Q: What does r²SCAN+D3(BJ) give for a two-dimensional crystal of GeSSe (space group P3m1) (2-layer stack)?
A: The cleaving energy is 0.33 J m⁻².

Task: estimate the LDA result for TiRuO4 (space group P-421m).
Answer: average DOS within approximately ±0.4 eV of the Fermi level 0.516 states/eV per atom

Q: What does LDA give for the (100) face of InGa2As3 (space group Imm2) (6.1 Å slab)?
A: The avg. NN distance r_NN is 2.460 angstrom, the height difference between the highest and lowest nuclei in the film is 4.680 angstrom and the min. internuclear distance is 2.412 angstrom.

Task: estimate the GGA-PBEsol result for the (11-20) face of GaAl4P5 (space group R3m) (7.7 Å slab).
Answer: surface energy per unit area 0.95 J m⁻²

Task: estimate the GGA-PBE result for the (10-10) surface of FeSe (space group P63mc) (13.5 Å film) (remark: not the ground state).
Answer: avg. NN distance r_NN 2.375 angstrom, height difference between the highest and lowest nuclei in the film 11.17 angstrom and min. internuclear distance 2.340 angstrom

Task: estimate the r²SCAN result for a neutral Al vacancy (next to 3 As and 1 P) in In2Al2P3As (space group R3m) (32-atom cell) (remark: doubtful).
Answer: total spin magnetic moment of the cell 1.064 μB

Q: What does GGA-PBEsol give for Cs2FCl (space group P4/mbm)?
A: The formation enthalpy is -2.30 eV atom⁻¹.

Q: What does PET-OMat-S+D3(BJ) (machine-learned potential) give for ZrSnS2Se2 (space group Pm)?
A: The polycrystalline shear modulus in the Voigt-Reuss-Hill approximation is 19.41 GPa, the VRH-averaged elastic modulus E is 49.51 GPa and the ν_H is 0.275.